Calculated properties

We ran PBEsol on a neutral Nb-site vacancy in cubic NbSi (P2₁3, #198) (32-atom cell, Si-rich) and found that its defect formation enthalpy ΔHf is 2.68 eV.
When a neutral Cu-site vacancy (site 2 of 3) in tetragonal Al₄Cu₃Ru (P4/mmm, #123) (32-atom cell, from the pure elements) is calculated with rev-vdW-DF2 (remark: doubtful: it includes the strain energy of another functional's geometry), the defect formation enthalpy ΔHf is 0.18 eV.
When a Hg atom occupying a Zn lattice site in trigonal ZnCdTe₂ (P3m1, #156) (1 in 9) is calculated with r2SCAN, the cell parameter a is 4.481 Å, the unit-cell edge length c is 7.412 Å, the average nearest-neighbor distance at the 4-coordinate dopant site is 2.852 Å and the ΔV/V (per-atom volumes) is 1.187 %.
When the (010) facet of monoclinic Ga₂In₂STe₅ (Cm, #8) (4.2 Å film) is calculated with r2SCAN, the surface energy γ is 0.20 J m-2.